First-principles data

Task: estimate the B2GP-PLYP-D3(BJ)//ωB97X-D3(BJ) result for gaseous CoF(iPr-amd) (name: (N,N'-diisopropylacetamidinato)fluorocobalt) (remark: not checked against measurements; spin-contaminated; an electronic state is unsure).
Answer: EA_vert -0.27 eV and anion vertical detachment energy 1.15 eV